{"compound": "YSc2N3", "space_group": "P-3m1", "system": "neutral N interstitial, 24-atom cell, from the pure elements", "method": "DFT-PBEsol", "defect formation energy [eV]": 3.0}
{"compound": "PtNiSi2", "space_group": "Pmc21", "system": "neutral Pt interstitial, 32-atom cell, from the pure elements", "method": "AM05", "remark": "doubtful: it includes the strain energy of another functional's geometry", "defect formation energy [eV]": 0.5}